Calculated properties

When CrPtPbO6 [P-31c] is calculated with DFT (r2SCAN), the absolute value of the spin moment μS at the Cr site (SOC included) is 1.69 Bohr magnetons.